Computed values

W_V⁰ (5-fold site) in ordered WVS2.5Te1.5 [#6] (24-atom supercell) was studied in r²SCAN, where its average DOS within approximately ±0.4 eV of the Fermi level equals 0.426 states/eV per atom.
A neutral Zn-on-Al antisite (next to 6 Al and 6 Zn) in Zn2Al3 [P-3m1] (35-atom cell) was studied in MVS, where its average DOS within approximately ±0.4 eV of the Fermi level equals 0.346 states/eV per atom.
Within r2SCAN-L, H_i⁰ in TiHf5C5N [#10] (24-atom supercell) is found to have an average DOS within approximately ±0.4 eV of the Fermi level of 0.171 states/eV per atom.
V_S⁰ (site 2 of 3) in Ti4PdS8 [#12] (26-atom supercell) was studied in GGA-PBEsol, where its average DOS within approximately ±0.4 eV of the Fermi level equals 0.456 states/eV per atom.